{"compound": "Cs3Li2CeBr8", "space_group": "#164", "method": "HSE06", "theoretical band gap [eV]": 4.13}